DFT results

B-on-Si defect in atomic layer 5 (site 1, next to 4 Si atoms) of the Si/amorphous Ti$_{0.50}$Si$_{0.50}$ junction, sample 1
functional: r²SCAN (VASP, relaxed)
segregation energy from the bulk: -0.539 eV
shift of the electron barrier: 0.849 eV
volume added by the dopant: -12.1 Å³

Ga-on-Si defect in atomic layer 2 (site 3, next to 4 Si atoms) of the Si/amorphous Ti$_{0.50}$Si$_{0.50}$ junction, sample 22
functional: r²SCAN (VASP, relaxed)
segregation energy from the bulk: -0.529 eV
shift of the electron barrier: 0.401 eV
volume added by the dopant: 1.84 Å³

Sb dopant occupying Si site 4 in plane 2 of an amorphous Ni$_{0.50}$Si$_{0.50}$ contact to Si (2 Ni and 3 Si nearest neighbors, sample 1)
functional: r²SCAN (VASP, relaxed)
segregation energy from the bulk: -0.466 eV
shift of the electron barrier: -0.215 eV
volume added by the dopant: 7.10 Å³

amorphous Ti$_{0.62}$(Si,Ge)0.38 contact on Si$_{0.5}$Ge$_{0.5}$ (sample 2) with Sb in place of the plane-2 Si atom at site 3 (adjacent to 1 Ti, 2 Ge and 2 Si)
functional: r²SCAN (VASP, relaxed)
segregation energy from the bulk: -1.56 eV
shift of the electron barrier: 0.0404 eV
volume added by the dopant: 6.12 Å³